First-principles data

Pr7BiO8I8 [P4mm] by r2SCAN meta-GGA (remark: 4f levels left out) => calculated band gap 3.65 eV